Simulation summary

1. interstitial O near the interface of amorphous Al2O3 on amorphous InGa3Zn2O8, 6.9 Å into the amorphous InGa3Zn2O8 from interface 2, bonded to 2 O at charge +2, bonded to 1 Ga + 2 In at charge -2: HSE06 hybrid DFT (remark: one site in one model; this method missed its lab check; includes rebonding) E − EV of amorphous InGa₃Zn₂O₈ for the vertical +1 → 0 transition 3.68 eV, lattice relaxation energy following the vertical +1 → 0 transition 2.12 eV, mass-weighted structural difference between the equilibrium geometries in charge states +1 and 0 16.1 amu^½ Å